PBEsol run on trigonal Cr5S6 (remark: not the ground state) finished: magnetic moment = 1.13 μB per atom; vs measured: saturation moment per atom 0.05 μB (ordered NiAs type, maximum value, in ferrimagnetic state above 158 K)